Computed values

Calculations on AgInTe2 [I-42d] with Meep, on r²SCAN+rVV10 with the gap of HSE06 yield a wire-grid extinction ratio (ER) at λ = 248 nm of 40.4 dB and a wire-grid polarizer transmittance at 248 nm of 41 %.